When a H_i center in zinc blende ZnSe (F-43m, no. 216) (defect charge -1, point group C2v) is calculated with PBEsol at r²SCAN's lattice (remark: the structure may be metastable in r2SCAN), the average H–Zn bond length (2 bonds of the defect H, 64-site supercell, single k-point) is 1.755 angstrom.